DFT results

## auric oxide in Fdd2, orthorhombic, hole-type charge carriers
r²SCAN with spin–orbit coupling results
remark: The undoped crystal's own electrons and holes change the coefficient by 10 μV/K or more up to 10¹⁸ per cm³ at 900 K, and the second set's often at heavier doping and lower temperature too. Those values hang on the gap, and on giving electrons and holes the same relaxation time. r2SCAN usually makes a gap too narrow. HSE06 gives these bands a gap of 2.47 eV
Seebeck coefficient at 900 K (doping 1e+18 per cm³): 482 μV/K
Seebeck coefficient at 900 K (doping 1e+19 per cm³): 615 μV/K
Seebeck coefficient at 900 K (doping 1e+20 per cm³): 421 μV/K
Seebeck coefficient at 900 K (doping 1e+21 per cm³): 225 μV/K

## Hg3MgSe4 in P-43m, cubic, n-type carriers
HSE06 with spin–orbit coupling results
Seebeck coefficient at 900 K (doping 1e+18 per cm³): -293 μV/K
Seebeck coefficient at 900 K (doping 1e+19 per cm³): -146 μV/K

## BiLuO4 in P2_1/c, monoclinic, hole-type charge carriers
r²SCAN with spin–orbit coupling results
remark: The undoped crystal's own electrons and holes change the coefficient by 10 μV/K or more up to 10¹⁹ per cm³ at 900 K, and the second set's often at heavier doping and lower temperature too. Those values, of which some even have their sign reversed, hang on the gap, and on giving electrons and holes the same relaxation time. r2SCAN usually makes a gap too narrow. HSE06 gives these bands a gap of 2.15 eV; The holes are so heavy that they may hop rather than move in bands, which the calculation assumes
Seebeck coefficient at 900 K (doping 1e+18 per cm³): -158 μV/K
Seebeck coefficient at 900 K (doping 1e+19 per cm³): 622 μV/K
Seebeck coefficient at 900 K (doping 1e+20 per cm³): 454 μV/K
Seebeck coefficient at 900 K (doping 1e+21 per cm³): 258 μV/K

## C6H8O4Zn in P-1, triclinic, n-type carriers
r²SCAN with spin–orbit coupling results
remark: The electrons are so heavy that they may hop rather than move in bands, which the calculation assumes
Seebeck coefficient at 900 K (doping 1e+18 per cm³): -816 μV/K
Seebeck coefficient at 900 K (doping 1e+19 per cm³): -618 μV/K
Seebeck coefficient at 900 K (doping 1e+20 per cm³): -419 μV/K
Seebeck coefficient at 900 K (doping 1e+21 per cm³): -221 μV/K

## beta-mercury sulfide in F-43m, cubic, hole-type charge carriers
r²SCAN with spin–orbit coupling results
remark: The undoped crystal's own electrons and holes change the coefficient by 10 μV/K or more up to 10¹⁹ per cm³ at 300 K, up to 10²⁰ at 600 K and up to 10²⁰ at 900 K, and the second set's often at heavier doping and lower temperature too. Those values, of which some even have their sign reversed, hang on the gap, and on giving electrons and holes the same relaxation time. r2SCAN usually makes a gap too narrow. HSE06 gives these bands a gap of 0.37 eV
Seebeck coefficient at 900 K (doping 1e+18 per cm³): -34 μV/K
Seebeck coefficient at 900 K (doping 1e+19 per cm³): -2 μV/K
Seebeck coefficient at 900 K (doping 1e+20 per cm³): 203 μV/K
Seebeck coefficient at 900 K (doping 1e+21 per cm³): 136 μV/K

## hexagonal Na3P in P63/mmc, holes
HSE06 with spin–orbit coupling results
Seebeck coefficient at 900 K (doping 1e+18 per cm³): 702 μV/K
Seebeck coefficient at 900 K (doping 1e+19 per cm³): 617 μV/K
Seebeck coefficient at 900 K (doping 1e+20 per cm³): 421 μV/K
Seebeck coefficient at 900 K (doping 1e+21 per cm³): 228 μV/K

## Ba2PN3 in P-1, triclinic, hole-type charge carriers
r²SCAN with spin–orbit coupling results
Seebeck coefficient at 900 K (doping 1e+18 per cm³): 788 μV/K
Seebeck coefficient at 900 K (doping 1e+19 per cm³): 590 μV/K
Seebeck coefficient at 900 K (doping 1e+20 per cm³): 391 μV/K
Seebeck coefficient at 900 K (doping 1e+21 per cm³): 192 μV/K

## Cu3Ag3P2S8 in P1, triclinic, n-type carriers
HSE06 with spin–orbit coupling results
Seebeck coefficient at 900 K (doping 1e+18 per cm³): -521 μV/K
Seebeck coefficient at 900 K (doping 1e+19 per cm³): -329 μV/K
Seebeck coefficient at 900 K (doping 1e+20 per cm³): -180 μV/K
Seebeck coefficient at 900 K (doping 1e+21 per cm³): -105 μV/K